Computed values

(112̄0) MgInVCl₆ surface (space group P312), film 6.3 angstroms in thickness by r2SCAN => mean nearest-neighbour distance 2.354 angstrom, film thickness measured between the outermost atomic centers 5.863 angstrom, min. internuclear distance 2.212 angstrom
(110) Hf₄RhIn surface (space group P4/mmm), film 9.1 angstroms in thickness by r2SCAN => mean nearest-neighbour distance 2.856 angstrom, film thickness measured between the outermost atomic centers 7.499 angstrom, min. internuclear distance 2.670 angstrom
(112̄0) HfNiP surface (space group P6₃/mmc), film 7.4 angstroms in thickness by r2SCAN => mean nearest-neighbour distance 2.319 angstrom, film thickness measured between the outermost atomic centers 5.760 angstrom, min. internuclear distance 2.098 angstrom
(100) TaMo surface (space group C2/m), film 15.9 angstroms in thickness by r2SCAN => mean nearest-neighbour distance 2.702 angstrom, film thickness measured between the outermost atomic centers 14.43 angstrom, min. internuclear distance 2.613 angstrom
(101̄0) La₂Pd₆Al surface (space group P3̄m1), film 5.0 angstroms in thickness by r2SCAN => mean nearest-neighbour distance 2.553 angstrom, film thickness measured between the outermost atomic centers 2.742 angstrom, min. internuclear distance 2.415 angstrom
U2Ir2In (space group P4/mbm), (100) surface, 11.4 Å film by PBEsol => mean nearest-neighbour distance 2.753 angstrom, film thickness measured between the outermost atomic centers 9.892 angstrom, min. internuclear distance 2.704 angstrom
TiCu2 (space group Cmcm), (010) surface, 11.3 Å film by PBEsol => mean nearest-neighbour distance 2.524 angstrom, film thickness measured between the outermost atomic centers 9.279 angstrom, min. internuclear distance 2.476 angstrom
ZrPt2S2Se4 (space group Cm), sheet, 4 layers by HSE06+D3 => mean nearest-neighbour distance 2.468 angstrom, separation of the outermost nuclei along the surface normal 21.03 angstrom, mean interlayer spacing ⟨d⟩ 5.941 angstrom
(112̄0) InAl₄AsSb₄ surface (space group R3m), film 8.7 angstroms in thickness by HSE06 => mean nearest-neighbour distance 2.609 angstrom, film thickness measured between the outermost atomic centers 7.662 angstrom, min. internuclear distance 2.419 angstrom
(001) VAlF₅ surface (space group Immm), film 7.6 angstroms in thickness by HSE06 => mean nearest-neighbour distance 1.814 angstrom, film thickness measured between the outermost atomic centers 7.315 angstrom, min. internuclear distance 1.671 angstrom
VSb₃Se₈ (space group R3̄m), two-dimensional structure, 2L by r2SCAN+D3(BJ) => mean nearest-neighbour distance 2.623 angstrom, separation of the outermost nuclei along the surface normal 9.517 angstrom, mean interlayer spacing ⟨d⟩ 6.166 angstrom
Mg₂Ga₂S₂Se₃ (space group P3̄m1), two-dimensional structure, 1 ML by r2SCAN+D3(BJ) => mean nearest-neighbour distance 2.387 angstrom, separation of the outermost nuclei along the surface normal 12.35 angstrom, unit-cell parameter a 3.813 angstrom